Simulation summary

When GaCd2AgSe2S2 (space group Cm, monoclinic) is calculated with strained cells' stresses (r2SCAN+rVV10), the longitudinal elastic stiffness given to AMSET is 73 GPa. We ran strained cells' stresses (r2SCAN+rVV10) on Ca3CdO4 (space group Cmmm) and found that its longitudinal elastic stiffness given to AMSET is 225 GPa. When BiSb3Te6 (space group R3m, rhombohedral) (temperature: 600, bands: hse06, carriers: electrons, doping: 19) is calculated with strained cells' stresses (r2SCAN+rVV10), the longitudinal elastic stiffness given to AMSET is 57 GPa. When GaInAg2Te4 (space group I-4, tetragonal) is calculated with strained cells' stresses (r2SCAN+rVV10), the longitudinal elastic stiffness given to AMSET is 67 GPa. When Y2TeSe2 (space group Immm, orthorhombic) (temperature: 600, carriers: holes, doping: 19) is calculated with strained cells' stresses (r2SCAN+rVV10), the longitudinal elastic stiffness given to AMSET is 76 GPa. We ran strained cells' stresses (r2SCAN) on W2Bi3AsO12 (space group P1, triclinic) and found that its longitudinal elastic stiffness given to AMSET is 111 GPa. When Ir2CaP2 (space group P3221, trigonal) (temperature: 600, carriers: electrons, doping: 19) is calculated with strained cells' stresses (r2SCAN+rVV10), the longitudinal elastic stiffness given to AMSET is 229 GPa. We ran strained cells' stresses (r2SCAN) on InCdPS (space group R3m, rhombohedral) and found that its longitudinal elastic stiffness given to AMSET is 98 GPa. When MgZnS2 (space group Pna21) (temperature: 600, bands: hse06, carriers: holes, doping: 19) is calculated with strained cells' stresses (r2SCAN+rVV10), the longitudinal elastic stiffness given to AMSET is 104 GPa. When Ga2ZnS4 (space group P-42m, tetragonal) is calculated with strained cells' stresses (r2SCAN), the longitudinal elastic stiffness given to AMSET is 105 GPa. We ran strained cells' stresses (r2SCAN+rVV10) on La3CuSnSe7 (space group P63) and found that its longitudinal elastic stiffness given to AMSET is 91 GPa. We ran strained cells' stresses (r2SCAN+rVV10) on ZnMg2As2 (space group P3m1, trigonal) (temperature: 900, bands: hse06, carriers: holes, doping: 19) and found that its longitudinal elastic stiffness given to AMSET is 108 GPa. When Cd2CaS3 (space group Imm2, orthorhombic) is calculated with strained cells' stresses (r2SCAN+rVV10), the longitudinal elastic stiffness given to AMSET is 68 GPa. When wurtzite GaN is calculated with strained cells' stresses (r2SCAN), the longitudinal elastic stiffness given to AMSET is 349 GPa. When SnZrO4 (space group Cmmm, orthorhombic) (temperature: 300, carriers: electrons, doping: 19) is calculated with r²SCAN, the longitudinal elastic stiffness given to AMSET is 340 GPa. When MgAg2GeSe4 (space group I-4, tetragonal) is calculated with strained cells' stresses (r2SCAN), the longitudinal elastic stiffness given to AMSET is 71 GPa. We ran strained cells' stresses (r2SCAN+rVV10) on Mg3HgSe4 (space group P-43m) and found that its longitudinal elastic stiffness given to AMSET is 72 GPa. We ran strained cells' stresses (r2SCAN) on MgSiAsP (space group I212121, orthorhombic) and found that its longitudinal elastic stiffness given to AMSET is 120 GPa. We ran strained cells' stresses (r2SCAN+U) on W3TeO12 (space group P1, triclinic) and found that its longitudinal elastic stiffness given to AMSET is 170 GPa. When Al2GeTe (space group I-42d, tetragonal) is calculated with strained cells' stresses (r2SCAN), the longitudinal elastic stiffness given to AMSET is 99 GPa. When In2ZnAg2S5 (space group C2221, orthorhombic) (temperature: 900, bands: hse06, carriers: holes, doping: 19) is calculated with strained cells' stresses (r2SCAN), the longitudinal elastic stiffness given to AMSET is 88 GPa. When BiSbTe3 (space group P2/m, monoclinic) is calculated with strained cells' stresses (r2SCAN+rVV10), the longitudinal elastic stiffness given to AMSET is 55 GPa. We ran strained cells' stresses (r2SCAN+rVV10) on ScBiTeO6 (space group P-31c, trigonal) and found that its longitudinal elastic stiffness given to AMSET is 229 GPa. We ran strained cells' stresses (r2SCAN+U) on Cu2PbO2 (space group C2/c, monoclinic) (temperature: 600, bands: hse06, carriers: holes, doping: 19) and found that its longitudinal elastic stiffness given to AMSET is 83 GPa.